When monoclinic VSn2S5Se (space group Cm, no. 8) is calculated with HSE06+D3(BJ), the largest atomic spin magnetic moment is 1.141 μ_B.